Formula, Symmetry, Case, Method, Remark, r2SCAN dissociative adsorption energy of H2S (adjacent fragments) [eV]
Co2Ni, P-3m1, (0001) surface, r2SCAN, "on (0001), next to Ni", -1.61
CuMn3PbPd5, C2/m, (001) surface plane, r2SCAN, "on (001), S next to Pd, H to Cu and Pd", -0.53
NiPtSn, P63/mmc, (0001) surface plane, r2SCAN, "on the NiSn side of (0001), S next to Ni and Sn, H to Ni", -0.53
MnPd2Zn, I4/mmm, (112) surface plane, r2SCAN, "on (112), next to Mn and Pd", -1.57